Calculated properties

thermal ALD of HfSi on Si-terminated HfSi(210) (axes b < c < a) from HfI4, then SiH3N(CH3)2 (doses: 10 Pa for 2 s then 100 Pa for 10 s, with 5 s purges) was studied in a mean-field microkinetic model on optB88-vdW//rev-vdW-DF2 (worse than guessing on published processes) (remark: this model missed its lab check; some by-products' volatility is assumed; saturation is unsure, as dense layers rebuild the surface; no growth of HfSi, with solid SiC favoured; that may be false, as this functional puts deposition too far uphill), where its net Hf growth per cycle at 100 °C equals 0.00 atoms/nm², its net Si growth per cycle at 100 °C equals 0.00 atoms/nm², its net Hf growth per cycle at 400 °C equals 0.00 atoms/nm² and its net Si growth per cycle at 400 °C equals 0.00 atoms/nm².
the F2 adsorption complex on clean Ni(111) (coverage 1.20 per nm², reacted: split into 2 × F (on Ni), 1 F-F bond opened) was studied in r2SCAN+rVV10, where its E_ads,nl (nonlocal dispersion part of the adsorption energy) equals -0.16 eV.